DFT results

Calculations on substitutional C on an O site with added H near the amorphous HfO2/amorphous InGaZnO4 interface (at a depth of 0.9 Å in amorphous InGaZnO4 from interface 1) with r2SCAN (remark: one site in one model; includes a wider rearrangement of the stack; an unsure charge correction; not checked against measurements) yield a binding energy (positive if bound) relative to interstitial H 5.8 Å into the amorphous InGaZnO4 (Fermi level at the CBM of amorphous InGaZnO4) of -0.28 eV.